DFT results

Crystal, Space group, Case, Functional, Remark, Result, expt.
tetragonal YRu2P2, I4/mmm, -, r2SCAN, -, length of lattice vector a 4.032 Å; c-axis length 9.570 Å; ρ 7.535 g/cm³; nearest-neighbor distance averaged over all atoms 2.490 Å; shortest center-to-vertex distance in the Ru coordination polyhedron 2.339 Å; longest center-to-vertex distance in the Ru coordination polyhedron 2.339 Å, -
monoclinic Sn2Ge3Si3, Pm, -2.4% biaxial strain in the (001) plane, r2SCAN, -, longest center-to-vertex distance in the Sn coordination polyhedron 2.629 Å; relative change in the (001) interplanar spacing 1.031 %, -
2H-WSe2, P6_3/mmc, -, rVV10, -, length of lattice vector a 3.352 Å; c-axis length 13.18 Å; ρ 8.849 g/cm³; nearest-neighbor distance averaged over all atoms 2.574 Å, "a = 3.28 Å, density = 9.2 g/cm³ (hexagonal, 298 K)"
rhombohedral HfZr2WF12, R-3m, +1.5% uniaxial strain along [1-100], optB88-vdW, -, density of electronic states g(E) within roughly 0.4 eV on either side of the Fermi level 0.513 states/eV per atom, -
tetragonal CaMg2Pb, P4/mmm, -, PET-MAD-S 1.6 (machine-learned potential), -, C11 26.45 GPa; C12 40.08 GPa; C13 26.84 GPa; C33 47.54 GPa; C44 9.24 GPa, -
SnGeHf2O6, -, "sheet, +1.5% biaxial strain in its plane", SCAN, doubtful, ionization potential (IP) 6.17 eV, -
rhombohedral Cd2Zn3SeTe4, R3m, -2.4% uniaxial strain along [1-100], PBEsol, -, theoretical minimum vertical band gap 0.406 eV, -
SnZnSe2, -, "atomically thin sheet, on the lattice of SnZnS2", PBE, -, theoretical minimum vertical band gap 1.129 eV, -
Sn3As4, P63/m, -, PBE, -, average volume per atom 33.7 Å^3/atom, -
BaPd2CTe, P4mm, on the lattice of BaPd2CSe, PBEsol, -, density of electronic states g(E) within roughly 0.2 eV on either side of the Fermi level 0.395 states/eV per atom, -
monoclinic In2GaAl3As6, Cm, -, PBE, -, length of lattice vector a 18.11 Å; lattice parameter b 4.158 Å; c-axis length 8.324 Å; ρ 4.517 g/cm³; nearest-neighbor distance averaged over all atoms 2.511 Å; conventional unit-cell parameter β 103.3 degrees, -
Na2MnGeS4, I-42m, -1.2% biaxial strain in the (110) plane, LDA, -, largest atomic spin magnetic moment 4.541 μB, -
cubic PbZrO3, Pm-3m, -, r2SCAN, -, theoretical VBM–CBM gap 2.84 eV, -
trigonal FeCoNi, P3m1, -, EAM (force field), -, lowest zone-center optical phonon frequency (negative if imaginary) 101.7 1/cm, -
CaAl2ZrO6, P4/mmm, -, PBEsol, -, electron band mass 0.59 m0, -
hexagonal HfSeTe, P-6m2, -, PBE+D3(BJ), -, enthalpy of formation -0.90 eV per atom, -